DFT results

Crystal, Case, Method, Remark, Dissociation energy at 0 K [eV]
gas-phase dissociation YCl3(NCMe)⁻ (rearranged) → YCl3⁻ + MeCN, NCMe: acetonitrile, ωB97M-V//ωB97X-D3(BJ), not checked against measurements, 1.34